DFT results

crystal	space group	functional	field gradient Vzz (Zr) [×10²¹ V/m²]	field gradient's asymmetry (Zr)	quadrupole coupling size (Zr) [MHz]	highest NQR line (Zr) [MHz]	field gradient Vzz (N) [×10²¹ V/m²]
Mg3NZr3	Fd-3m, no. 227	r²SCAN	-6.75	0.18	28.7	8.56	0.02